First-principles data

With PBEsol on r²SCAN geometries, we obtain for vacancy-assisted Zn migration in VN (space group P-6m2) (on the V sublattice, in a pair with one V vacancy) (remark: the same calculation in r2SCAN missed its lab check; a structure wasn't relaxed in its final electronic state) an activation energy of diffusion at a fixed vacancy concentration of 2.27 eV. With optB88-vdW on rev-vdW-DF2 geometries, we obtain for an ordered monolayer of the phosphonic acid C7H9O3P (R-PO(OH)2 → RPO3H* + ½ H2, R = benzyl) on bare Au(111) (3.92 molecules per nm², 2 per cell) (remark: not checked against measurements; noisy by about 0.05 eV; without the herringbone reconstruction) a WF of the uncoated surface of 5.51 eV. Calculations on Al(CH3)3 adsorbed on Mo(110) precovered with 10.7 O per nm² (1.12 nm² cell) with rev-vdW-DF2 (remark: this method missed its lab check on clean surfaces; an adsorbed state may be short-lived; it may split as it lands; the layer has a lower arrangement that the search missed) yield a chemisorption or physisorption energy (negative if bound) of -1.64 eV. With r2SCAN, we obtain for the Si_Hf–H_i complex in HfSiO4 (space group I41/amd) (minimum-energy configuration at every charge state) (remark: the supercell may bias an open shell's anisotropy; not checked against measurements) a minimum principal component of the elastic dipole tensor, charge state +2, Fermi level at the valence band maximum (positive for expansion) of -18.3 eV, an intermediate principal double-force moment of the defect (elastic dipole, positive = expansive), charge +2, Fermi level at the top of the valence band of -6.1 eV and a largest principal value of the elastic dipole tensor in charge state +2 with the Fermi level at the VBM (positive for lattice expansion) of 10.8 eV. Calculations on a C atom (bonded to 4 C; C-C 1.52 to 1.54 Å) of intact adsorbed 2,2,6,6-tetramethyl-3,5-heptanedione (enol) on clean Ru(0001) (adsorbate coverage of 0.63 per nm²) with PBEsol ΔSCF on r²SCAN+rVV10 geometries (remark: not checked against measurements) yield a core-level C 1s binding-energy shift (relative to C bonded to 4 C in gaseous Hthd, 1.51, 1.53, 1.54 and 1.54 Å from its heavy neighbours, after adding the adsorbate-free surface's work function) of -0.63 eV. With HSE06, we obtain for the Ca_Hf–Si_Hf complex in monoclinic HfO2 (space group P21/c) (charge -1, spin 1/2, about C1 symmetry, nucleus: Ca with 7 O at 2.19 to 2.78 Å, part of the defect, 2.78 Å from the atom with the most spin) (remark: this charge is never the stable one) a ⁴³Ca nuclear quadrupole coupling constant of -6.03 MHz, an asymmetry parameter η of 0.65, a spin-up minus spin-down electron count in the atom's Voronoi cell of 0.003 electrons and a p contribution to the site's PAW-sphere spin magnetisation of 0.001 electrons. With RPBE//rev-vdW-DF2, we obtain for the surface reaction SiCl2_ad → SiCl_ad + Cl_ad on Si-terminated Mo3Si(110) in the presence of 14.8 coadsorbed N per nm² (surface cell area 1.35 nm²) (remark: the surface itself rearranges; the layer has a lower arrangement that the search missed; may include a further rebuilding of the surface) an E_TS − E_IS, with the adsorbed reactant as initial state of 0.71 eV. With r²SCAN ΔSCF on r²SCAN+rVV10 geometries, we obtain for an F atom (bonded to S, and to Al of the surface) of intact adsorbed SF4 on bare α-Al2O3(0001) (coverage 0.73 per nm²) (remark: its lab check passed, but had no case like this; partly dissociated, with a bond stretched by over 18%; at best metastable, as a reacted form is lower; less sure, as electrons probably drifted into a level that the hole pulls down) a F 1s core ionization energy (relative to the vacuum level of the surface with no adsorbate, calibrated using one experimental peak) of 692.73 eV. With r2SCAN, we obtain for an O atom (of a hydroxyl; neighbours Ga at 1.93 Å (which has 4 O), In at 2.16 Å (6 O); H at 0.979 Å; 0.98 Å from the defect) at interstitial H (charge -1; as a hydroxyl; nearest metals In at 2.5 Å, Ga at 2.6 Å, Ga at 2.6 Å, In at 3.0 Å and Ga at 3.2 Å) in amorphous ternary oxide containing indium and gallium in a mole ratio of 1 to 5 (remark: not checked against measurements; a learned potential made the glass; metals trap two of the electrons, and in HSE06 such forms are almost never as stable as charge +1; without the cell's charged background, about 0.2 eV higher per unit of positive charge; with the core hole its sign may differ) an O 1s BE shift (initial state only) vs. mean O BE of the defect-free film of 0.34 eV and an O 1s binding energy shift in the initial-state approximation, relative to the same atom without the defect of 0.46 eV. With r²SCAN on r²SCAN+rVV10 geometries, we obtain for a C atom (bonded to 2 H and 2 C) of intact adsorbed Si(nPr)(OMe)3 on TiO2(001) (anatase, hydroxylated, terminal OH at 4.7 nm⁻²) (adsorbate coverage of 0.78 per nm²) (remark: the real surface's full reconstruction is left out) an initial-state Bader charge of C (no core hole) of 0.07 e, a C Bader charge (core-hole state, incl. hole charge) of -1.05 e and an increase in the adsorbate's Bader electron population with the core hole (an overestimate of the charge transfer) of 0.12. With PBEsol, we obtain for tetragonal (P42/nmc) ZrO2 with Ca on 6.25% of the cation sites and compensating vacancies on 3.12% of the O sites (clamped to the polar phase's (111) plane at 0% biaxial strain, in its own lowest orientation, one quasi-random Zr30Ca2O62 cell) (remark: the same calculation in r2SCAN+rVV10 missed its lab check; the polar phase is strongly distorted) an energy difference from the polar Pca2_1 film, E − E_film(Pca2_1) of -15.5 meV per formula unit. With r²SCAN ΔSCF on r²SCAN+rVV10 geometries, we obtain for an N atom (in BClH3N2; bonded to 2 H and N; donating an H bond to N) of the adsorbed product of the step N-BCl2* + N2H4 → N-BCl(NHNH2)* + HCl (earlier: BCl3 binds at N-H and loses Cl as HCl) on β-Si3N4(0001) with 6.0 NH2 and 6.0 NH per nm² (coverage 0.67 per nm²) (remark: not checked against measurements; the product may have lower forms) a BE(N 1s) − BE(N 1s, N bonded to 2 H and N in N2H4 gas) of -2.45 eV, an initial-state N 1s binding energy shift with respect to N bound to 2 H and another N in gaseous N2H4 of -0.79 eV and a N 1s final-state shift vs. N with 2 H and one N as nearest neighbors in N2H4 vapor of -1.66 eV. With PBE0-D3(BJ)/SMD//B3LYP-D4 with no outer waters, we obtain for the aqueous conversion of [Pb(C2H7NO)(OH)]⁺ (distorted trigonal pyramidal, singlet, ligand bound by 1 alcohol OH and 1 amine N, protonated at coordinated alcohol O) to [Pb(C2H6NO)(H2O)]⁺ (trigonal pyramidal, singlet, ligand bound by 1 alcohol O and 1 amine N) (balanced by liquid water; ligand, in any protonation state: ethanolamine) (remark: not checked against measurements) a standard free energy change ΔG° at 25 °C of -3.4 kJ mol⁻¹. With r2SCAN, we obtain for a Ge dangling bond (backed by three O) near the interface of GeO2 on Ge(001) (3.7 Å into the amorphous GeO2 from interface 2, total charge 0, reaction: Ge• + HF → Ge-F + H) (remark: one path at one site in one model; not checked against measurements) an initial-state energy on the reaction path, measured from the bare neutral dangling bond and isolated HF of -0.58 eV, an energy of the transition state with respect to the neutral dangling bond plus free HF of 1.09 eV, a FS energy referenced to the separated reactants, neutral dangling bond and gas-phase HF of 0.71 eV and a reaction energy referenced to isolated reactants, with the products fully separated of 0.78 eV. Calculations on an N atom (bonded to 2 H and N) of intact adsorbed N2H4 on bare Ge(100), with buckled dimers (p(2×2)) (coverage 0.78 per nm²) with PBEsol ΔSCF on r²SCAN+rVV10 geometries (remark: less sure, as electrons probably drifted into a level that the hole pulls down) yield a N 1s core ionization energy (relative to the vacuum level of the surface with no adsorbate, calibrated using one experimental peak) of 405.21 eV. With PBEsol ΔSCF on HSE06 geometries, we obtain for a Si atom (bonded to 3 Si at 2.35 to 2.42 Å; 2.1 Å from the defect's centre; 2.0 Å into the Si from the interface) at a Si vacancy (charge -2; 3.4 Å into the Si from the interface) in a stack of fully strained Si0.5Ge0.5 on Si(001) (remark: atoms' shifts narrowly missed their lab check; one small model of the interface; the frozen core made Si's shifts 12% too large in test molecules) a Si 2p chemical shift relative to the same atom in the absence of the defect of -0.77 eV, a Si 2p ΔBE, initial-state part (with defect minus without, same atom) of -0.59 eV and a final-state contribution to the Si 2p core-level shift relative to the same atom without the defect of -0.18 eV. With r²SCAN with semicore states, we obtain for a Ga atom (bonded to 4 O at 1.81 to 1.87 Å) (the 2nd highest in coupling of 3 such) in amorphous ternary oxide containing gallium and zinc in a mole ratio of 1 to 5 (pristine, quenched model 6) (remark: such values missed their lab check; a learned potential made the glass) a ⁷¹Ga quadrupolar coupling constant C_Q of 14.1 MHz. Calculations on an added carbon atom in amorphous Ta50Si20N30 (averaged over supercells, no ZPE correction) with RPBE on rescaled r²SCAN geometries (remark: not checked against measurements; a cell of the glass isn't fully settled; a most stable site has a host atom moved to another place, and a lower one may have been missed; a learned potential made the glass) yield a heat of solution per atom at the most favorable site, relative to diamond of -0.46 eV. With r²SCAN+rVV10 with PBEsol's Born charges and ε∞, we obtain for a SrZrO3-based perovskite alloy with 1 Y on the Zr sublattice and 1 F on the O sublattice per 8 formula units (most favorable arrangement found, cell and ions relaxed, space group P1, pseudo-cubic axes with a ≤ b ≤ c, monodomain fixed-strain response at 0 K) (remark: this method missed its lab check; the cell is polar, so this may be a frozen ferroelectric's response) a Tr(ε_static)/3 of 32.0, a static dielectric tensor component ε_aa of 35.7, a static κ along the b axis of 29.9 and a static k value in the c direction of 30.4. Calculations on the Cu_Ga defect in wurtzite GaN (neutral charge state, spin moment 2 μ_B, defect density 1×10²⁰ cm⁻³) with HSE06 (partly with r²SCAN force constants) + T-matrix and Boltzmann transport (remark: the same calculation in r2SCAN missed its lab check; leaves out scattering by the defect's spin or reorientation; rough, as its electronic state depends on the k-points) yield an average phonon-defect relaxation rate 1/τ at 1 THz, force-constant change only of 0.27 ns⁻¹, an average phonon-defect relaxation rate 1/τ at 1.5 THz, force-constant change only of 1.5 ns⁻¹, an average phonon-defect relaxation rate 1/τ at 2 THz, force-constant change only of 5.7 ns⁻¹, an average phonon-defect relaxation rate 1/τ at 3 THz, force-constant change only of 47 ns⁻¹, an average phonon-defect relaxation rate 1/τ at 4 THz, force-constant change only of 68 ns⁻¹ and an average phonon-defect relaxation rate 1/τ at 6 THz, force-constant change only of 44 ns⁻¹. Calculations on the gas-phase abstraction Cu(iPr-amd) + Cl → Cu(CH3CH(CH3)NC(CH2)NCH(CH3)CH3) + HCl (iPr-amd: N,N'-diisopropylacetamidinate) with transition-state theory with Eckart tunneling on PBE0-D3(BJ)//ωB97X-D3(BJ) (remark: not checked against measurements; a lower saddle may exist; the pair may be trapped as a complex) yield a log10 rate constant (cm3 molecule-1 s-1, 100 °C, high-P limit) of -9.4, a log10 rate constant (cm3 molecule-1 s-1, 200 °C, high-P limit) of -9.4, a log10 rate constant (cm3 molecule-1 s-1, 300 °C, high-P limit) of -9.4 and a log10 rate constant (cm3 molecule-1 s-1, 400 °C, high-P limit) of -9.4. Calculations on vacancy-assisted Ru migration in Al3Ni2 (space group P-3m1) (substitutional on the Al site, paired with V_Al) with RPBE on r²SCAN geometries yield a Ru magnetic moment at the saddle point of 0 μB. With r2SCAN, we obtain for As-site-doped AlAs (F-43m) with 6.8×10²⁰ Se atoms per cm³ (3.12% of that sublattice) (neutral dopants in a periodic supercell, lattice constants fixed at the undoped r2SCAN values, -43m site symmetry) (remark: not checked against measurements) an average distance from Se to its nearest neighbors of 2.556 Å, a Se off-center displacement of 0.00 Å and a mean undoped-host bond length at the substitution site of 2.459 Å. Calculations on Ge on Zr's site in ZrSiO4 (space group I41/amd) with DD-RSH-CAM yield a nearest-neighbour distance d_NN of Ge (neighbour: O), charge +2 of 1.84 Å, a displacement of Ge from the lattice site in charge state +2 of 0.52 Å, a nearest-neighbour distance d_NN of Ge (neighbour: O), charge 0 of 1.90 Å, a displacement of Ge from the lattice site in charge state 0 of 0.39 Å, a nearest-neighbour distance d_NN of Ge (neighbour: O), charge -2 of 2.26 Å and a displacement of Ge from the lattice site in charge state -2 of 0.01 Å. With PW6B95-D3(BJ)//ωB97X-D3(BJ), we obtain for gaseous RuCl3F (remark: a ground state's spin is unsure) a spin-splitting energy E(S = 1) − E(S = 0) of 15.2 kJ mol⁻¹ and an energy of the quintet relative to the singlet of 10.2 kJ/mol. With rev-vdW-DF2, we obtain for an ordered monolayer of the amine C12H27N (R-NH2 → RNH2*, R = dodecyl) on bare SnO2(110) in the rutile structure (3.11 molecules/nm², 2 per cell) (remark: this kind of calculation missed its lab check; sensitive to the slab's thickness) a SAM thickness (uncoated surface's top atom to molecules' top atom, H atoms excluded) of 8.9 Å. With r²SCAN+rVV10, we obtain for the reaction Zn(CH3)2(g) → ZnCH3* + CH3* (dissociative adsorption; ZnCH3 goes to the P atom and CH3 to the Ga atom) at two bonded surface atoms (bare Ga and bare P) on clean (110) surface of GaP (1.25 nm² supercell) (remark: not checked against measurements) an E_product − E_separated reactants at the lowest-energy site found of -1.57 eV. With transition-state theory on HSE06-D3(BJ)//r²SCAN+rVV10, we obtain for the ligand transfer F* + SiCl(CH3)3 → Cl* + SiF(CH3)3, which hands Cl to a top Hf atom (originally bonded to 6 F) on non-crystalline HfF4 (1.39 nm² surface cell) (remark: r2SCAN+rVV10 missed its lab check on barriers; one site of one small amorphous model) a log10 of the rate coefficient in s⁻¹ for crossing the activation barrier from the adsorbed state, 150 °C of 5.0, a log10 of the rate coefficient in s⁻¹ for crossing the activation barrier from the adsorbed state, 250 °C of 6.5 and a log10 of the rate coefficient in s⁻¹ for crossing the activation barrier from the adsorbed state, 350 °C of 7.5. Calculations on the aqueous-phase hydrolysis of the Y-O linkage by H3O⁺ in the Y(OH)F(H2O)-OY(OH)2(H2O) cluster representing Y2O3 (3 additional explicit water molecules, 1 M etchant, hydrolysis) with LC-ωPBE-D3(BJ)/SMD//B3LYP-D4 (remark: this method missed its lab check; includes the metal's uptake of water; the metal may hold too few waters; forms with a further bridge, which can be much lower, were left out) yield a Gibbs free energy of the reactant complex relative to the separated reactants at 25 °C of -129.8 kJ mol⁻¹, a transition-state Gibbs energy with respect to the separated reactants (Y–O scission, 25 °C) of -84.2 kJ mol⁻¹ and a Gibbs energy ΔG of the post-reactive complex relative to the reactants at infinite separation (25 °C) of -99.7 kJ mol⁻¹. With HSE06 on r²SCAN geometries, we obtain for an O atom (bonded to 1 In, 1 Ga and 1 Zn; 3.50 Å from the defect) at an O vacancy with one H 3.5 Å away (charge -1; as H on metal; the missing O was bonded to 1 In and 2 Ga; the metals nearest to the vacant site are In at 1.5 Å, Ga at 1.7 Å, In at 2.6 Å, Ga at 2.9 Å and Ga at 3.2 Å) in amorphous In-Ga-Zn oxide (In:Ga:Zn = 1:2:1) (remark: such values missed their lab check; a learned potential made the glass; metals trap two of the electrons, and in HSE06 such forms are almost never as stable as charge +1) an electric quadrupole coupling constant C_Q of the O-17 nucleus of 2.95 MHz. Calculations on the aqueous Hf(OH)3-OHf(OH)3 + H3PO4 reaction (Hf–O cleavage, HfO2 cluster model) (extra explicit waters: 2, etchant: 1 M, path: new group binds to the metal first) with ωB97M-V/SMD//B3LYP-D4 (remark: this method missed its lab check; includes the metal's uptake of water; the metal may hold too few waters; forms with a further bridge, which can be much lower, were left out) yield a ΔG(I4) relative to reactants at infinite separation, bond intact, new group other than water on the metal, 25 °C of -158.6 kJ mol⁻¹, a G(TS5, Hf–O cleavage) − G(separated reactants) at 25 °C of -106.7 kJ mol⁻¹ and a Gibbs energy ΔG of the post-reactive complex relative to the reactants at infinite separation (25 °C) of -110.8 kJ mol⁻¹. With r²SCAN+rVV10, we obtain for an adatom of Si on free-standing monolayer 1T-SnS2 (remark: depends on the cell's size; at one charge the adatom has sunk in, nearly as a split interstitial; the carrier is lower when delocalised; the same atoms are lower as another defect; such values missed their lab check) an acceptor ionization energy (0/−1) of 2.54 eV, an acceptor level (0/−1) below E_c of -0.59 eV and a defect level ε(0/-1) with respect to the vacuum level of -4.57 eV.